Calculated properties

a single Ag adatom on bare Si(100), with buckled dimers (p(2×2)) by r2SCAN+rVV10 -> shortest adatom–Si bond length at the saddle point of the hop with the lowest activation energy 2.36 Å, transition-state height above the clean surface's topmost atom, for the lowest-barrier hop 1.73 Å, Bader charge at the saddle point for the most favorable hop -0.05 e, abs(μ_spin) on the adatom (Hirshfeld, easiest-hop saddle) 0.01 Bohr magnetons
hydroxylated α-cristobalite SiO2(101) (single silanols, 4.9 OH/nm²), C atom (in a molecule with no bond to the surface; bonded to 3 H and C; one of 3 alike) of intact adsorbed tBuNH2, areal coverage of 0.61 per square nanometer by r2SCAN on r2SCAN+rVV10 geometries -> C Bader charge (ground state) 0.02 e, Q_Bader of C (final state, incl. core-hole charge) -1.08 e, Bader electrons gained by the adsorbate upon core-hole creation (overestimates the charge transfer) 0.06, range (max − min) of C 1s shifts over like atoms in the initial-state approximation 0.18 eV
Ta(CH3O)2(NH3)* → Ta(CH3O)2(NH2)* + H* on the N-terminated ε-TaN(10-11) surface by rev-vdW-DF2 -> N–H distance in the transition state, breaking bond 1.37 Å, abs(ν_imag) at the TS, rigid slab 1347 cm-1, net Bader charge of the adsorbate at the transition state 0.68 e, zero-point energy correction to the forward activation energy -0.16 eV
isolated Ir atom on free-standing monolayer h-BN with a four-atom hole (one N and its 3 neighbours) passivated by one H on each of its 6 rim atoms by HSE06+rVV10 on r2SCAN+rVV10 geometries (remark: the same calculation in r2SCAN+rVV10 missed its lab check) -> saddle-point energy for passing through, measured from the free-atom limit -0.69 eV, energy at the through-sheet saddle point with respect to an adatom on the defect-free sheet 0.21 eV
adlayer of iPr-amd on Al/Cu-terminated θ-CuAl2(101), 1.88 nm² cell, iPr-amd: N,N'-diisopropylacetamidinate by r2SCAN+rVV10//rev-vdW-DF2 (remark: not checked against measurements) -> Ē_f per adsorbate (θ = 0.5 nm⁻², zero of energy: CH4(g), NH3(g), H2(g)) 5.87 eV, Ē_f per adsorbate (θ = 1.1 nm⁻², zero of energy: CH4(g), NH3(g), H2(g)) 5.94 eV, Ē_f per adsorbate (θ = 1.6 nm⁻², zero of energy: CH4(g), NH3(g), H2(g)) 6.09 eV
disilicon dinitride oxide [Cmc21], substitutional Sb impurity at the Si site (Sb(Si)), net spin moment: 1 μB for charge 0, 0 μB for charge -1 by r2SCAN + one-dimensional multiphonon theory with HSE06 coupling (remark: such values missed their lab check badly, and real capture can be far faster) -> σn(T = 300 K) for direct multiphonon capture of an electron at a defect of charge 0 7e-21 cm²
tetragonal BaTiO3 [P4mm], Pt on Ba's site, in the growth that favours it most, with chemical potentials relative to the elements of 0 eV for Pt and -5.78 eV for Ba by r2SCAN with HSE06 band edges (remark: the perfect host is probably unstable at 0 K; not checked against measurements) -> energy of formation for net charge +5 with the electron chemical potential at the VBM -3.12 eV, energy of formation for net charge +4 with the electron chemical potential at the VBM -2.15 eV, energy of formation for net charge +2 with the electron chemical potential at the VBM -0.25 eV, energy of formation for net charge +1 with the electron chemical potential at the VBM 0.61 eV, energy of formation for net charge 0 with the electron chemical potential at the VBM 2.01 eV, formation energy (EF = Eg/2) 2.01 eV
Zn0.67Mg0.33O:Sc with compensating cation vacancies, layered hexagonal with the layers fixed flat, cation-site fractions 4.17% Sc and 2.08% vacant, σ = 0, single SQS configuration, Zn29Mg16Sc2O48 by r2SCAN+rVV10 -> average effective coordination number of Zn 4.6, mean bond distance of Zn to its bonded neighbours 2.037 Å, average effective coordination number of Mg 4.8, mean bond distance of Mg to its bonded neighbours 2.026 Å, average effective coordination number of Sc 4.7, mean bond distance of Sc to its bonded neighbours 2.042 Å
tantalum [P42/mnm], Zn impurity by PBEsol on r2SCAN geometries (remark: the same calculation in r2SCAN missed its lab check) -> equilibrium activation enthalpy of interstitial diffusion, with its most stable site as the zero of energy 3.75 eV
rhombohedral yttrium oxyfluoride, substitutional Se impurity at the F site (Se(F)), growth conditions chosen to minimise the dopant's formation energy, chemical potentials of 0 eV (Se) and -4.08 eV (F) referenced to the elements by r2SCAN with HSE06 band edges (remark: not checked against measurements) -> energy of formation for net charge +2 with the electron chemical potential at the VBM 0.38 eV, energy of formation for net charge +1 with the electron chemical potential at the VBM 2.02 eV, energy of formation for net charge 0 with the electron chemical potential at the VBM 4.66 eV, energy of formation for net charge -1 with the electron chemical potential at the VBM 7.13 eV, formation energy (EF = Eg/2) 3.81 eV
amorphous In-Ga-Zn oxide (In:Ga:Zn = 1:2:1), In atom (bonded to 5 O at 2.07 to 2.39 Å), defect-free, quenched sample 6 by LAK on r2SCAN geometries (remark: such values missed their lab check, which had only other elements; a learned potential made the glass) -> indium-115 quadrupolar coupling C_Q 184 MHz
reaction (CH3)2NNH2* → N(CH3)2* + NH2* on Ru(0001) precovered with 1.9 (Cp) per nm², periodic surface cell of 1.59 square nanometres by rev-vdW-DF2 (remark: this method missed its lab check on clean surfaces' barriers) -> forward activation barrier from the adsorbed reactant 0.37 eV